Simulation summary

Formula & Symmetry & Case & Functional & Remark & Result \\
\hline
GaN (gallium(III) nitride) & - & Li_Ga-Sc_Ga complex, defect charge 0, total spin 1, approximate point group Cs & HSE & - & net spin on all the Ga atoms -0.04 electrons; net spin on all the Li atoms 0.06 electrons; net spin on all the N atoms 1.97 electrons; net spin on all the Sc atoms 0.01 electrons \\
second transition state in the aqueous cleavage of the Si-H bond of Si(SiH3)3-H (a cluster model of silicon) by water & - & 4 further explicit waters, in pure water, associative path; at this point: Si-H breaks and 2 H transfers & B3LYP-D4/C-PCM & - & Si-H distance (bond to the leaving group) 1.734 Å; magnitude of the imaginary frequency 592 cm-1 \\
extra boron atom in an interstitial position near the (001) Si/SiO2 boundary (atomistic model 2) & - & 0.6 Å into the Si from interface 1, bonded to 2 O + 1 Si at charge +1, bonded to 2 O + 1 Si at charge -1 & HISS & one site in one model; one charge is only metastable; includes a wider rearrangement of the stack; not converged with the cell's size; the same calculation in HSE06 missed its lab check & transition level above valence band of Si (0/-1) 1.48 eV \\
lone strontium atom on a free-standing one-layer GaS membrane with one missing S atom in the top face & - & - & HSE06+rVV10 on r2SCAN+rVV10 geometries & not checked against measurements & barrier to pass through the sheet from where it lands (from above) 2.25 eV; barrier to pass through the sheet from where it lands (from below) 2.03 eV \\
Ta2AlC & P63/mmc & Sb migration by the vacancy mechanism, on Al's site, paired with a vacancy of Al & RPBE on r2SCAN geometries & not checked against measurements & solute-vacancy binding energy (positive if they attract) 0.45 eV \\
CoSi2 (cobalt disilicide) & Fm-3m, cubic & added Ni atom, on a Co site, having kicked out the Co atom & r²SCAN & not checked against measurements; a lower pair with a displaced host atom isn't counted & formation energy relative to that of Ni's most stable site (extreme Co-rich limit, where a native defect costs no energy) 0.11 eV; formation energy relative to that of Ni's most stable site (extreme Si-rich limit, where a native defect costs no energy) 1.05 eV; formation energy relative to that of Ni's most stable site (chemical potentials midway between their two extremes) 0.58 eV \\
α-cristobalite SiO2 (101) with silanol number αOH = 4.9 nm⁻² (single silanols) & - & C atom (in C8H19HfN2O2; bonded to 3 H and N; one of 2 alike) of the adsorbed product of the step O-Hf(NEtMe)3* + AcOH → O-Hf(NEtMe)2(OAc)* + HNEtMe (earlier: Hf(NEtMe)4 binds at O-H and loses NEtMe as HNEtMe), surface coverage 0.61 nm⁻² & PBEsol ΔSCF on r2SCAN+rVV10 geometries & not checked against measurements; the product may have lower forms & core-level C 1s binding-energy shift (relative to C bonded to 3 H and N in gaseous Hf(NEtMe)4, a mean over 4 such atoms) -0.23 eV \\
perovskite SrZrO3 with 1 Zn substituting for Zr and 1 O vacancy per 8 formula units & - & lowest-energy configuration found, zero stress, space group P1, pseudocubic axes with a ≤ b ≤ c & PBEsol on r2SCAN+rVV10 geometries & this method missed its lab check & optical permittivity along a 4.54; optical permittivity along b 4.59; optical permittivity along c 4.61 \\
rutile TiO2 with 2 Zn for Ti and 4 Sb for Ti in 12 formula units & - & lowest arrangement found, stress-free, space group Cmmm, the ideal rutile cell's axes a ≤ b, single domain at 0 K and fixed strain & GGA-PBEsol & the same calculation in r2SCAN+rVV10 missed its lab check; undoped rutile TiO2 comes out much too soft & lowest principal static permittivity 20.9; middle principal static permittivity 28.6; highest principal static permittivity 44.0 \\
a-InGaZnO (In:Ga:Zn = 2:3:1) & - & O atom (bonded to 2 In and 1 Ga at 1.83 to 2.17 Å), defect-free quenched configuration #5 & LAK on r2SCAN geometries & such values missed their lab check; a learned potential made the glass & quadrupole coupling C_Q of ¹⁷O 4.95 MHz \\
aqueous species V(C4H4O6)(H2O)4⁺ & - & octahedral, triplet, ligand bound by 1 alcohol O and 1 carboxyl O, protonated at alcohol O and carboxyl O; ligand, in any protonation state: L-tartrate & ωB97M-V/SMD//B3LYP-D4 with no outer waters & - & intrinsic atomic orbital charge on V 1.46 e; intrinsic atomic orbital charge on the L-tartrate ligand -1.12 e; mean intrinsic atomic orbital charge per water ligand 0.17 e; intrinsic atomic orbital charge on the most positive H 0.446 e; spin population on V 2.00 \\
gas-phase dissociative electron attachment e⁻ + Co(MeCp)(C4H6) → Co(C4H6) + MeCp⁻ & - & ligand: butadiene & B2GP-PLYP-D3(BJ)//ωB97X-D3(BJ) & not checked against measurements; the double hybrid and the other functionals disagree; a ground state's spin is unsure & thermochemical threshold energy at 0 K 3.81 eV \\
indium zinc oxide (amorphous, 1 In per 2 Zn) & - & Zn atom (bonded to 4 O; 2.99 Å from the defect) at interstitial H (charge +1; as a hydroxyl; nearest metals Zn at 2.4 Å, Zn at 2.5 Å, Zn at 2.5 Å, In at 2.6 Å and Zn at 2.6 Å) & HSE06 on r2SCAN geometries & such values missed their lab check; a learned potential made the glass; the sign means little, as η is near 1 & quadrupole coupling C_Q of ⁶⁷Zn -15.0 MHz \\
Zn4SeS3 & P-43m, cubic & N_i, ordered alloy & r²SCAN & - & Bader charge of the N atom (defect charge +1) -1.26 e; Bader charge of the N atom (defect charge 0) -1.19 e; Bader charge of the N atom (defect charge -1) -1.42 e \\
the aqueous cleavage of the Si-O bond of SiF3-OSi(OH)3 (a cluster model of SiO2) by HF2⁻ & - & 4 further explicit waters, etchant at 1 mol/L, associative path & ωB97M-V/SMD//B3LYP-D4 & this method missed its lab check & gas-phase electronic part of the Gibbs energy barrier at 25 °C 93.3 kJ/mol; continuum solvation part of the Gibbs energy barrier at 25 °C -75.1 kJ/mol; zero-point part of the Gibbs energy barrier at 25 °C -0.3 kJ/mol; thermal enthalpy part of the Gibbs energy barrier at 25 °C -2.6 kJ/mol; entropic (-TΔS) part of the Gibbs energy barrier at 25 °C 6.2 kJ/mol \\
a-Ga2O3 & - & Ga atom (bonded to 4 O; to 5 O without the defect; 2.22 Å from the defect) at an O vacancy holding one H (charge +1; as H on metal; the missing O was bonded to 3 Ga; nearest metals Ga at 1.9 Å, Ga at 2.2 Å, Ga at 2.6 Å, Ga at 2.7 Å and Ga at 2.9 Å) & HSE06 on r2SCAN geometries & such values missed their lab check; a learned potential made the glass & quadrupole coupling C_Q of ⁷¹Ga 29.2 MHz \\
the reaction CH3C(CH3)NCH* → CH3C(CH2)NCH* + H* on Ni/Si-terminated NiSi(010) (axes b < a < c) & - & - & harmonic transition-state theory on r2SCAN+rVV10//rev-vdW-DF2 & the same calculation in rev-vdW-DF2 missed its lab check on barriers & log10 of the forward rate constant in s⁻¹ (200 °C) 4.9; log10 of the forward rate constant in s⁻¹ (300 °C) 6.4; log10 of the forward rate constant in s⁻¹ (400 °C) 7.4; log10 of the backward rate constant in s⁻¹ (300 °C, per site at unit coverages) 2.2 \\
the reaction CH3CCHCCH2* → CH2CCHCCH2* + H* on Al/Cu-terminated η2-CuAl(001) (axes b < c < a) & - & - & optB88-vdW//rev-vdW-DF2 & not checked against measurements & reaction energy (each species adsorbed separately) 0.31 eV \\
MgO & Fm-3m & Pt on Mg's site, net spin 1 μB at charge +1 and 2 μB at charge 0 & HISS & a lower electronic state was found; such values missed their lab check & emission width at 0 K (electron capture at charge +1) 0.90 eV \\
OH-terminated bixbyite Y2O3(111) with a bridging OH density of 3.1 nm⁻² & - & C atom (in C2H6Al; bonded to 3 H and Al; C-Al 1.99 Å) of the adsorbed product of the step O-H* + AlMe3 → O-AlMe2* + CH4, surface coverage 0.52 nm⁻² & r2SCAN ΔSCF on r2SCAN+rVV10 geometries & not checked against measurements; the product may have lower forms & core-level C 1s binding-energy shift (relative to C bonded to 3 H and Al in gaseous AlMe3) -1.97 eV; initial-state part of the C 1s shift (relative to C bonded to 3 H and Al in gaseous AlMe3) -1.03 eV; final-state (screening) part of the C 1s shift (relative to C bonded to 3 H and Al in gaseous AlMe3) -0.94 eV \\
α-aluminium oxide & R-3c, rhombohedral & Se_O, charge state +1, total spin 1/2, approximate point group C2 & HSE & this charge is never the stable one & net spin on all the Al atoms 0.05 electrons; net spin on all the O atoms 0.34 electrons; net spin on all the Se atoms 0.61 electrons \\
bare WC(0001), ending in W & - & ordered monolayer of the carboxylic acid C7H6O2 (R-COOH → RCOO* + ½ H2, R = phenyl), grafting density 3.9 molecules/nm², 2 per simulation cell & optB88-vdW on rev-vdW-DF2 geometries & not checked against measurements; noisy by about 0.05 eV & work function of the uncoated surface 5.10 eV \\
gallium zinc oxide (amorphous, 2 Ga per 1 Zn) & - & Zn atom (bonded to 4 O; to 5 O without the defect; 2.79 Å from the defect) at an O vacancy (charge +2; the missing O was bonded to 2 Ga and 1 Zn; nearest metals Ga at 2.1 Å, Zn at 2.1 Å, Ga at 2.5 Å, Zn at 2.8 Å and Ga at 3.1 Å) & r²SCAN & such values missed their lab check; a learned potential made the glass; includes a lasting rearrangement of the glass & quadrupole coupling C_Q of ⁶⁷Zn 21.2 MHz; field-gradient asymmetry η 0.45 \\
near-interfacial La atom occupying one Si site in a stack of SiO2 on the polar planes of 4H-SiC & - & SiO2 on carbon-face (000-1) 4H-SiC, site in the SiC 0.9 Å away from interface 2, with 4 nearest-neighbour C & r²SCAN & one site in one model; includes a wider rearrangement of the stack; not converged with the cell's size; its depth differs with its charge & effective correlation energy U (charge -2) -2.33 eV \\